Simulation summary

Calculations on polar orthorhombic (Pca21) Hf0.5Zr0.5O2 with Sc on 6.25% of the cation sites and compensating vacancies on 1.56% of the O sites ((001) film at -3% biaxial strain, one quasi-random Hf15Zr15Sc2O63 cell, single domain, axis 1 the long one and 3 along the polarization as counted from fluorite) with LDA (remark: not checked against measurements) yield an elastic constant C11 of 466 GPa, an elastic constant C22 of 404 GPa, an elastic constant C33 of 445 GPa, an elastic constant C23 of 171 GPa, an elastic constant C13 of 161 GPa and an elastic constant C12 of 238 GPa.
Calculations on wurtzite-structure AlN with an overall cation-site B fraction of 25% and the dopants filling adjacent cation layers along c in turn (unstrained single-domain Al₃₆B₁₂N₄₈ supercell) with r²SCAN+rVV10 (remark: not checked against measurements) yield an elastic constant C11 of 358 GPa, an elastic constant C12 of 116 GPa, an elastic constant C13 of 116 GPa, an elastic constant C33 of 418 GPa and an elastic constant C44 of 114 GPa.
With PBEsol, we obtain for ZnO (wurtzite, P6_3mc) (monodomain (0001) layer at a biaxial strain of -1%) (remark: not checked against measurements) an elastic constant C11 of 204 GPa, an elastic constant C12 of 128 GPa, an elastic constant C13 of 115 GPa, an elastic constant C33 of 236 GPa and an elastic constant C44 of 34 GPa.
With PBEsol, we obtain for polar orthorhombic (Pca2_1) HfO₂, Al on 6.25% of cation sites, Y on 6.25% of cation sites, compensating O vacancies on 3.12% of O sites (σ = 0, Hf₂₈Al₂Y₂O₆₂ SQS (one configuration), monodomain, direction 1 = longest axis, direction 3 = +P defined from the fluorite structure) (remark: not checked against measurements; the polar phase is strongly distorted) an elastic constant C11 of 290 GPa, an elastic constant C22 of 387 GPa, an elastic constant C33 of 380 GPa, an elastic constant C23 of 125 GPa, an elastic constant C13 of 86 GPa and an elastic constant C12 of 114 GPa.